Crystal & Case & Theory & Remark & Quadrupole coupling C_Q of ⁷¹Ga [MHz] \\
\hline
InGaZnO4 in the amorphous phase & Ga atom (bonded to 5 O; to 4 O without the defect; 3.93 Å from the defect) at interstitial H (charge -1; as a hydroxyl; nearest metals Zn at 2.4 Å, In at 2.6 Å, In at 2.6 Å, Zn at 2.8 Å and In at 3.2 Å) & LAK on r2SCAN geometries & such values missed their lab check; a learned potential made the glass; it may ionize in a larger cell; metals trap two of the electrons, and in HSE06 such forms are almost never as stable as charge +1; includes a lasting rearrangement of the glass; the sign means little, as η is near 1 & -17.4 \\